{"formula": "reaction SiH3CH3* → CH3* + SiH3* on Ni-terminated δ-Ni2Si(100) (axes b < a < c) precovered with 2.9 PF3 per nm²", "case": "periodic surface cell of 1.05 square nanometres", "xc": "rev-vdW-DF2", "remark": "this method missed its lab check on clean surfaces' barriers; the barrier may be too high, as the path starts above the reactants' lowest state; the layer rearranges into a higher form than its reference, and a lower one may exist", "transition-state energy referenced to the vapor-phase reactant [eV]": -0.37}
{"formula": "InAl3As4", "sg": "P-43m", "case": "Rh on In's site, an ordered alloy, with the pure elements as reservoirs", "xc": "HSE", "remark": "a hybrid suits this metal reservoir poorly; not checked against measurements", "formation energy with the Fermi level at midgap [eV]": 1.54, "favored charge state for the Fermi level at the gap center [e]": -1, "defect formation energy ΔHD,q (q = +2, EF = EV) [eV]": 1.04, "defect formation energy ΔHD,q (q = +1, EF = EV) [eV]": 1.10, "defect formation energy ΔHD,q (q = 0, EF = EV) [eV]": 1.71, "defect formation energy ΔHD,q (q = -1, EF = EV) [eV]": 2.61}
{"formula": "amorphous In-Ga-Zn oxide (In:Ga:Zn = 1:3:2)", "case": "mean spectrum of 8 random O atoms, defect-free, quenched sample 6, 1 eV broadening, energy scale calibrated to ZnO's measured peak", "xc": "LAK with a full core hole on r²SCAN geometries", "remark": "such values missed their lab check; a learned potential made the glass", "O K-edge absorption onset at a cross section of 0.25 Mb [eV]": 532.34, "intensity-weighted mean energy of the O K-edge absorption (528–548 eV) [eV]": 538.72, "energy of the 1st of 2 peaks in the oxygen K-edge X-ray absorption spectrum [eV]": 534.7, "energy of the 2nd of 2 maxima in the oxygen K-edge X-ray absorption spectrum [eV]": 545.8}
{"formula": "bare Rh(111)", "case": "surface Rh atom (bonded to H and 9 Rh; level with the adsorbate-free surface's top heavy atom; one of 3 alike) beside the adsorbed product of the step Et* → CH2=CH2* + H* (earlier: Et is adsorbed alone), coverage 1.01 per nm²", "xc": "PBEsol ΔSCF on r²SCAN+rVV10 geometries", "remark": "the product may have lower forms", "Rh 3d5/2 BE (vs. EF, one-point calibration to experiment) [eV]": 306.77, "binding energy offset of the rhodium 3d5/2 photoemission peak from the substrate's own peak [eV]": -0.45}
{"formula": "otherwise uncovered AlN(101̄0)", "case": "reaction GaCl2* → GaCl* + Cl* (decomposition of an adsorbed fragment; the group's Cl moves to a surface Al atom that is three or more bonds from its site, and its Ga atom bonds to a surface N atom that is two bonds from its site) at two bonded surface atoms (Al-H and N-GaCl2), computational cell spanning 1.23 nm^2", "xc": "HSE06-D3(BJ)//r²SCAN+rVV10", "remark": "its k-points omit Γ, so the gap may be too wide; the surface rearranged as it relaxed", "calculated energy gap of the thin slab including surface states at the reaction's saddle point [eV]": 3.44, "calculated final-state thin-slab band gap (products adsorbed, surface states included) [eV]": 3.46}
{"formula": "diamond cubic Si", "sg": "Fd-3m", "case": "S on Si's site next to Se on Si's site, charge +1, spin 1/2, about C3v symmetry, nucleus: Si with 4 Si at 2.35 to 2.37 Å, 3.79 Å from the atom with the most spin, mean of 6 alike", "xc": "r²SCAN on HSE06 geometries", "remark": "probably depends on the cell's size; sensitive to the k-mesh", "∫(ρ↑ − ρ↓) dV over the atom's Voronoi cell [electrons]": 0.009}
{"formula": "hydroxyl-covered anatase TiO₂(001) with a terminal OH density of 4.7 × 10¹⁴ cm⁻²", "case": "surface O atom (bonded to H, and to C of the adsorbate; accepting an H bond from O, donating an H bond to O; 1.4 Å above the adsorbate-free surface's top heavy atom) beside reacted butanal (turned into C4H9O2 (with OH from the slab, on Ti)), coverage = 0.78/nm2", "xc": "r²SCAN+rVV10", "remark": "the real surface's full reconstruction is left out; other products may be lower", "interatomic distance between bonded O and H atoms [Å]": 0.97, "O–C bond length to the adsorbate [Å]": 1.41, "accepted H-bond length (H···acceptor, O donor) [Å]": 1.68, "H···O distance of the donated hydrogen bond [Å]": 2.09}
{"formula": "diamond(111):H", "case": "reaction SiH3(g) + H* → SiH4(g) (abstraction by a radical) at a surface C atom, 0.88 nm² simulation cell", "xc": "transition-state theory on HSE06-D3(BJ)//r²SCAN+rVV10 with a ωB97M-V cluster correction", "remark": "r2SCAN+rVV10 missed its lab check on barriers", "log10 r (r in s⁻¹ per free site), from the gas phase at 1 Torr and 700 °C": 1.8, "log10 r (r in s⁻¹ per free site), from the gas phase at 1 Torr and 900 °C": 2.4, "log10 r (r in s⁻¹ per free site), from the gas phase at 1 Torr and 1100 °C": 2.8}
{"formula": "Ag at the (20-21)[1-210] symmetric tilt grain boundary in hcp Ru", "case": "one solute atom per 0.72 nm²", "xc": "r²SCAN", "remark": "only its sign was checked against measurements; the host has moments that may be an artifact", "effect of solute on work of separation, per solute atom, Rice-Wang (positive = cohesion-enhancing, negative = embrittling), without solute rearrangement to other surface sites [eV]": -1.06, "work of separation with solute minus that without, per area (solute not moved to another surface site after cleavage) [J m-2]": -0.24}
{"formula": "gaseous AsO2", "case": "name: arsenic dioxide", "xc": "binary-encounter-Bethe (BEB) theory on G0W0 levels//ωB97X-D3(BJ)", "remark": "this method missed its lab check", "maximum total ionisation cross section by electron impact [Å²]": 6.34}
{"formula": "HCO on the (321) surface of molybdenum precovered with 5.4 iodine atoms per nm²", "case": "periodic surface cell of 1.11 square nanometres", "xc": "RPBE//rev-vdW-DF2", "remark": "the same calculation in rev-vdW-DF2 missed its lab check on clean surfaces", "E_f [CH₄(g)/H₂O(g)/H₂(g) reference] [eV]": 1.95, "change in E_ads with respect to the pristine surface (positive = less strongly bound) [eV]": 1.06}
{"formula": "3C-gallium phosphide", "case": "N on the P site next to Zn on the Ga site (N_P–Zn_Ga), charge -1, C3v symmetry, local vibrational mode: the highest of 2, 2-fold degenerate", "xc": "HSE06 at r²SCAN's lattice", "harmonic vibrational frequency (64-site supercell, single k-point) [1/cm]": 534}
{"formula": "the reaction ZrF2* + H* → ZrF* + HF* on Si-terminated ZrSi2(021) (axes c < a < b)", "xc": "harmonic transition-state theory on RPBE//rev-vdW-DF2", "remark": "the saddle is only one stage's, and another may be higher; DFT didn't follow the whole path", "log10 k_fwd (s⁻¹ per site, unit coverages) at 200 °C": -5.7, "log10 k_fwd (s⁻¹ per site, unit coverages) at 300 °C": -2.2, "log10 k_fwd (s⁻¹ per site, unit coverages) at 400 °C": 0.3, "log10 of the reverse rate constant in s⁻¹ at 300 °C, per site at unit coverages": 12.3}
{"formula": "α-Al2O3", "sg": "R-3c", "case": "Ge on Al's site next to N on O's site, charge +1, spin 1/2, about C1 symmetry", "xc": "HSE", "total net spin on aluminum atoms [electrons]": 0.02, "total net spin on germanium atoms [electrons]": 0.00, "total net spin on nitrogen atoms [electrons]": 0.81, "total net spin on oxygen atoms [electrons]": 0.17}
{"formula": "gas-phase abstraction reaction of O atoms with GeH₄ to give GeH₃ and OH", "xc": "ωB97M-V//ωB97X-D3(BJ)", "ΔHr(T = 298 K) [kJ/mol]": -75.1, "molar Gibbs energy change on reaction at 100 °C and a pressure of 1 bar [kJ/mol]": -88.2, "molar Gibbs energy change on reaction at 200 °C and a pressure of 1 bar [kJ/mol]": -91.8, "molar Gibbs energy change on reaction at 300 °C and a pressure of 1 bar [kJ/mol]": -95.4, "molar Gibbs energy change on reaction at 400 °C and a pressure of 1 bar [kJ/mol]": -98.9}
{"formula": "H-decorated As vacancy near the Al₂O₃ interface on the Ga-terminated GaAs(001) surface", "case": "d = 1.7 Å into GaAs, measured from interface 1 (Al₂O₃ on the upper, cation-terminated (001) face of GaAs)", "xc": "HISS", "remark": "one site in one model; includes a wider rearrangement of the stack; the passivant doesn't stay bonded at the defect; its depth differs with its charge; not checked against measurements", "passivation energy ΔE_pass w.r.t. molecular H₂ at EF − E_VBM = Eg/2 in GaAs (< 0 if exothermic) [eV]": -0.54}
{"formula": "amorphous InGaZnO₄ with a surface OH density of 6.9 nm⁻²", "case": "band of the O-H stretch of hydrogen-bonded OH bonded to In and Zr (one mode per cell) at the reacting site before the step O-ZrCl3* + H2O → O-ZrCl2(OH)* + HCl (earlier: ZrCl4 binds at O-H and loses Cl as HCl), slab model with a cell area of 1.2 nm²", "xc": "rev-vdW-DF2", "remark": "one small patch, and a learned potential made the glass; other bonds also changed, which the equation doesn't show", "mean internuclear distance r of the bonds taking part in the stretch [Å]": 1.046}
{"formula": "gaseous W(NtBu)(NMe2)2", "case": "name: (tert-butylimido)bis(dimethylamido)tungsten", "xc": "G0W0@ωB97X-D3(BJ)//ωB97X-D3(BJ)", "remark": "not checked against measurements", "binding energy of occupied level 1 counted down from the HOMO, degenerate levels counted once [eV]": 5.7, "binding energy of occupied level 2 counted down from the HOMO, degenerate levels counted once [eV]": 8.4, "binding energy of occupied level 3 counted down from the HOMO, degenerate levels counted once [eV]": 8.9, "binding energy of occupied level 4 counted down from the HOMO, degenerate levels counted once [eV]": 9.3, "binding energy of occupied level 5 counted down from the HOMO, degenerate levels counted once [eV]": 11.6, "binding energy of occupied level 6 counted down from the HOMO, degenerate levels counted once [eV]": 12.0}
{"formula": "the reaction SiHI3* → SiI3* + H* on Co/Si-terminated CoSi2(110)", "xc": "r²SCAN+rVV10//rev-vdW-DF2", "remark": "not checked against measurements", "reaction energy with each species adsorbed separately [eV]": -1.21}
{"formula": "(100) surface of Si₀.₅Ge₀.₅ in the 2×1 reconstruction with one H at each end of every dimer", "case": "etch step (*Ge)(*Si)(*SiH)GeH + HF(g) → (*Si)(*SiH)GeHF + *GeH (HF breaking the Ge-Ge back bond), at the Ge initially bonded to H (1.54 Å), Si (2.40 Å), Si (2.46 Å) and Ge (2.44 Å), breaking its 2.44 Å bond, 1.22 nm² cell", "xc": "r²SCAN+rVV10", "remark": "one random arrangement of the alloy", "newly formed Ge–F bond distance in the product state [Å]": 1.77, "newly formed Ge–H bond distance in the product state [Å]": 1.53}
{"formula": "a-InGaZnO (In:Ga:Zn = 5:1:3)", "case": "O atom (neighbours Zn at 2.08 Å (which has 4 O), In at 2.17 Å (6 O), In at 2.18 Å (6 O), In at 2.29 Å (5 O)), pristine, quenched model 5, 1 eV broadening, energies calibrated against the measured ZnO peak", "xc": "r²SCAN with a full core hole", "remark": "not checked against measurements; a learned potential made the glass", "σ_peak (O K-edge absorption, 1st of 4 peaks) [Mb]": 1.09, "O K-edge absorption cross section at the 2nd of 4 peaks [Mb]": 0.79, "σ_abs at the 3rd of 4 O K-edge peaks [Mb]": 0.54, "O K-edge NEXAFS peak height (absolute cross section, 4th of 4 peaks) [Mb]": 0.44}
{"formula": "a shorted capacitor of wurtzite Al0.86Sc0.14N (0001) between V-ended VN(111) electrodes", "case": "8 cation planes thick, ordered alloy with zigzag chains of the rarer cation, rock-salt VN strained to fit the film, abrupt single-domain model", "xc": "r²SCAN+rVV10", "remark": "not checked against measurements", "E⊥ in the film (normal to the film plane, negative if opposing P) [MV/cm]": 5.5}
{"formula": "interstitial H near the HfO₂–InAs(001) interface (In-terminated InAs)", "case": "6.2 Å into the InAs from interface 1, the upper cation-terminated (001) face of InAs against HfO2, bonded to 1 As at charge +1, bonded to 1 In at charge -1, Fermi level at the VBM of InAs, against H2 molecules", "xc": "HISS", "remark": "one site in one model; its depth differs with its charge; not checked against measurements", "E_f (q = -1) [eV]": 2.44}
{"formula": "aluminum arsenide", "sg": "F4̄3m", "case": "O on As's site at the As core of the 90° Shockley partial, Burgers vector 1/6⟨112⟩, line along ⟨110⟩, glide plane (111), core structure: glide set, with the double-period reconstruction, one defect per 16.1 Å of line", "xc": "r²SCAN", "O nearest-neighbour distance at the dislocation core (q = -1) [Å]": 1.85, "Löwdin charge on O at the dislocation core in charge state -1 [e]": -0.82, "distance of the lowest-energy site from the dislocation core centre, charge state -1 [Å]": 0.7, "Voronoi excess volume, before segregation, of its most favourable core site at charge -1 [%]": 2.0}
{"formula": "nickel", "sg": "Fm3̄m", "case": "free-standing 0.59 nm diameter [100] nanowire, 9-atom repeat unit", "xc": "r²SCAN on rescaled PBEsol geometries", "Fermi-level DOS per atom [states/(eV atom)]": 1.12}
{"formula": "bare α-quartz SiO2(0001), closed by siloxane bridges", "case": "reaction H2 → H* + H* (dissociative adsorption), 1.44 nm² cell", "xc": "r²SCAN+rVV10", "zero-point energy correction to the activation barrier from the adsorbed state [eV]": 0.21, "zero-point correction to ETS − E(separated reactants) [eV]": 0.23, "zero-point vibrational energy (ZPVE) correction to the adsorption energy prior to reaction [eV]": 0.02}
{"formula": "single cobalt adatom on Cu(100) whose surface layer is a quarter Zn", "xc": "r²SCAN+rVV10", "remark": "the added element's arrangement is assumed", "energy change when the adatom swaps with a surface atom [eV]": -0.407}
{"formula": "adsorbate-free Pd (111) facet", "case": "O atom (bonded to H and C) of intact adsorbed HCOOH, coverage = 0.95/nm2", "xc": "r²SCAN ΔSCF on r²SCAN+rVV10 geometries", "O 1s BE (vs. EF, one-point calibration to experiment) [eV]": 533.12}
{"formula": "the intermediate in the aqueous oxidation of the Si-Si bond of SiF-Si at a corner of a ten-atom cage cut from silicon and capped with H, as on a (111) face (a cluster model of silicon) by H2O2 with NH3", "case": "3 further explicit waters, etchant at 1 mol/L, its parts already together, multistep oxidation; at this point: adduct", "xc": "B3LYP-D4/C-PCM", "internuclear distance of the scissile Si–Si bond to the leaving group [Å]": 2.482, "new-bond length d(Si–O) [Å]": 1.850, "angle between the newly formed bond and the leaving-group bond [deg]": 170}
{"formula": "amorphous Ga-Zn-O with Ga:Zn = 5:1", "case": "Ga atom (bonded to 4 O; to 5 O without the defect; 2.19 Å from the defect) at an O vacancy holding two H (charge +2; as one H on metal and a hydroxyl; the missing O was bonded to 3 Ga; nearest metals Ga at 1.8 Å, Ga at 2.0 Å, Ga at 2.2 Å, Ga at 3.1 Å and Zn at 3.6 Å)", "xc": "r²SCAN", "remark": "not checked against measurements; a learned potential made the glass; without the cell's charged background, about 0.2 eV higher per unit of positive charge; with the core hole its sign may differ", "Ga 1s binding energy shift without final-state effects, relative to the Ga average in the defect-free film [eV]": 0.33, "change in the atom's initial-state Ga 1s binding energy on introducing the defect [eV]": 0.29}
{"formula": "reaction 3/2 HfSi(s) + SiH3Cl(g) → 5/4 HfSi2(s) + 1/4 HfCl4(g) + 3/2 H2(g)", "xc": "optB88-vdW//rev-vdW-DF2", "remark": "this method missed its lab check, putting depositions too far uphill", "reaction energy (electronic) [eV]": -0.47, "Gibbs free energy of reaction at 200 °C and 1 bar partial pressure of each gas [eV]": -0.85, "Gibbs free energy of reaction at 300 °C and 1 bar partial pressure of each gas [eV]": -0.91, "Gibbs free energy of reaction at 400 °C and 1 bar partial pressure of each gas [eV]": -0.99}
{"formula": "N vacancy with added F near the Al₂SiO₅/GaN(0001) interface", "case": "at a depth of 0.8 Å in GaN, measured from interface 2 between its N face (0001̄) and Al₂SiO₅", "xc": "TASK", "remark": "one site in one model; one charge is only metastable; includes a wider rearrangement of the stack; the same calculation in HSE06 missed its lab check", "ε(+2/+1) − E_VBM, GaN [eV]": 3.58}